Compound  Symmetry  Case  Theory  Remark  Result
Sr15CaCu32O32  P-4m2  -  B3LYP  -  net magnetic moment μ 0.00 Bohr magnetons per atom
Hf1 Mg1 Nd2 O6  #14  -  r²SCAN  -  ΔHf -3.59 eV per atom
Al2 Li2 Mg3 Se5 Te2  #164  -  r²SCAN  -  bulk modulus K 33 GPa
ordered Ba0.875Ca0.125O2  #139  -  HSE06  -  calculated band gap with SOC 3.83 eV
C3 O6 Sc1 Ti6  #162  -  r²SCAN  -  bulk modulus K 177 GPa
CeScSb2  R-3m  -  r²SCAN  -  mean atomic volume 29.6 Å³/atom
Ba13 O48 Ta16  #123  neutral vacant O site  r²SCAN  -  change in net magnetic moment per vacancy 0.00 μB
CaNdNiTaO6  P21  (001) surface  band alignment (HSE06, as a correction to r2SCAN+U)  from the mean of two faces 1.2 eV apart; about 1.3 eV more on a face of like energy; 4f levels left out  HSE06 VBO for holes coming from GaAs 0.81 eV
Gd2IrTe  P21/m  -  r2SCAN+rVV10  -  calculated energy gap 0.00 eV
Cs1 Ni2 Sb2(0 0 1) surface  #139  spin polarization neglected  r2SCAN+rVV10  -  γ_surf 0.43 J/m2
S3 Se1 Sn1 Sr3  #8  -  r²SCAN  -  calculated energy gap 1.08 eV
HfP2S7  P6222  -  HSE06  -  mean atomic volume 70.1 Å³/atom
Mg2 Ni3 O6(1 3 1) surface  #12  -  r²SCAN  -  γ_surf 1.04 J/m2
Ca3 O6 Te1  #14  -  r²SCAN  -  rigidity modulus 69 GPa; modulus of elasticity in tension 175 GPa
Al1 B1 Be3 Ga4 N12 Si3  #7  -  HSE06  -  ΔHf -1.01 eV per atom
SrCa2F6  P-3m1  -  r²SCAN  -  mass density 3.63 g/cc; E_hull (compound itself excluded from the hull) 13 meV per atom; crystal binding energy relative to isolated atoms 5.46 eV per atom
Sr3BSbN2  P212121  neutral N vacancy, N-rich  r2SCAN+rVV10  -  E_f 3.81 eV
Al6 C7 Ir1 Nb14  #176  -  r²SCAN  -  net magnetic moment μ 0.00 Bohr magnetons per atom
In5 Te2 Zr2  #139  -  r2SCAN+rVV10  -  calculated energy gap 0.00 eV
Ca1 Ga2 Ni1(0 4 1) surface  #63  spin polarization neglected  r²SCAN  -  vacuum work function 3.53 eV
KMnS2  P-1  -  HSE06  -  calculated energy gap 1.90 eV
Cr1 O12 Y6(21-31) surface  #148  spin polarization neglected  r²SCAN  -  γ_surf 0.78 J/m2
La3 Pd3 Sn2  #63  -  r²SCAN  -  mean atomic volume 25.1 Å³/atom
Hf1 Ru1 Te1  #216  -  HSE06  -  calculated direct gap Eg^dir 0.83 eV; calculated band gap with SOC 0.82 eV
NaAlS2  R-3m  -  r2SCAN+rVV10  -  minimum CB to CB+1 separation ΔE_min around the CBM 1.84 eV; m*e along the lightest axis 0.34 m_0; maximum directional electron effective mass 0.88 m_0; magnitude of the exchange splitting of the conduction band edge 0.00 eV; energy separation to the next conduction band at the CBM 2.00 eV; minimum splitting between the top two valence bands near the VBM 0.00 eV
Ca1 Fe2 Si2(0 0 1) surface  #139  -  r²SCAN  -  γ_surf 1.45 J/m2
SrCa2Ru4Si4  I4mm  -  r²SCAN  -  mean surface energy of the equilibrium morphology 0.73 J/m2; dominant facet family's share of the equilibrium crystal shape (ECS) area 71 %; flatness of the Wulff polyhedron 4.63; elongation of the equilibrium crystal shape 1; sphericity of the equilibrium crystal shape 0.63; 5 nm particle formation energy -0.556 eV per atom
Al1 Fe1 Mn1 W1(3 3 1) surface  #216  spin polarization neglected  r²SCAN  -  γ_surf 3.60 J/m2
Be1 O48 Si21 V2  #5  -  r2SCAN+rVV10  -  ΔHf -2.98 eV per atom
C1 Hf2  #164  -  r²SCAN  -  mean atomic volume 16.5 Å³/atom
Pt1 Sn1 Th1  #216  -  r2SCAN+rVV10  -  rigidity modulus 47 GPa; modulus of elasticity in tension 125 GPa
Be1 Co2 Zn1  #123  spin polarization neglected  r²SCAN  -  mass density 8.01 g/cc; crystal binding energy relative to isolated atoms 3.65 eV per atom; Fermi-level density of states 1.351 per eV per atom